Computed values

With DFT (r2SCAN), we obtain for V_O defect in the interface region of GeO₂ on Ge(001) (0.6 Å into the amorphous GeO2 from interface 1, total charge 0, reaction: Ge-Ge + H2O → Ge-OH + H-Ge) (remark: one path at one site in one model; an end point may not be fully relaxed; may include a change elsewhere in the stack; not checked against measurements) an energy at the top of the minimum-energy path relative to the unreacted neutral site and isolated H₂O of 0.47 eV and a relative energy of the final state (zero: separated neutral site and H₂O gas molecule) of -0.54 eV.
With hybrid DFT (HSE06), we obtain for a regular Si-O bond near the interface of SiO2 on Si(001) (0.7 Å into the amorphous SiO2 from interface 1, total charge 0, reaction: among the atoms of Si-O + H2O, a step that breaks O-H and forms Si-O and O-H) (remark: one path at one site in one model; a more direct path may be much lower; not checked against measurements) an energy at the top of the minimum-energy path relative to the unreacted neutral site and isolated H₂O of 1.52 eV.
With hybrid DFT (HSE06), we obtain for a regular In–O linkage near the interface of an amorphous Al₂O₃ film on a bixbyite In₂O₃(001) surface (0.6 Å into the bixbyite In2O3 from interface 2, total charge 0, reaction: In-O + H2O → In-OH + H-O) (remark: one path at one site in one model; not checked against measurements) an energy at the top of the minimum-energy path relative to the unreacted neutral site and isolated H₂O of 1.36 eV and a relative energy of the final state (zero: separated neutral site and H₂O gas molecule) of 1.08 eV.